Computed values

1. Ag2CrO2 (P-3m1), neutral silver on the chromium site, 35 atoms per supercell: r2SCAN meta-GGA mean outward shift of the defect site's first shell of neighbours 0.210 Å, largest shift of a host atom 0.218 Å
2. SrFeO6I (P312), neutral oxygen vacancy, 27 atoms per supercell: HSE06 hybrid DFT (remark: not the ground state; doubtful: two programs disagree under PBEsol) mean outward shift of the defect site's first shell of neighbours 0.096 Å, largest shift of a host atom 0.344 Å
3. Fe2P2O7 (P21/c), neutral oxygen vacancy (site 1 of 4), 44 atoms per supercell: r2SCAN meta-GGA mean outward shift of the defect site's first shell of neighbours -0.425 Å, largest shift of a host atom 0.609 Å
4. K3Ag2F7 (Ccce), neutral K vacancy (9-fold site), 24-atom cell: DFT (PBEsol) mean outward shift of the defect site's first shell of neighbours 0.073 Å, largest shift of a host atom 0.344 Å
5. In5Al3P3As5 (Pm), neutral As vacancy (site 4 of 5), 32-atom cell: r2SCAN meta-GGA mean outward shift of the defect site's first shell of neighbours -0.044 Å, largest shift of a host atom 0.777 Å
6. BaIn2S2Se2 (Cccm), neutral barium on the indium site, 28 atoms per supercell: r2SCAN meta-GGA mean outward shift of the defect site's first shell of neighbours 0.324 Å, largest shift of a host atom 0.628 Å
7. UMnO4 (Imma), neutral uranium vacancy, 24 atoms per supercell: DFT (PBEsol) (remark: doubtful: the result may have an error that comes from the set-up or the analysis) mean outward shift of the defect site's first shell of neighbours 0.168 Å, largest shift of a host atom 0.311 Å
8. AuCu3Al2 (C2/c), neutral aluminum on the copper site (next to 6 Al, 2 Au and 4 Cu), 48 atoms per supercell: r2SCAN meta-GGA mean outward shift of the defect site's first shell of neighbours 0.029 Å, largest shift of a host atom 0.100 Å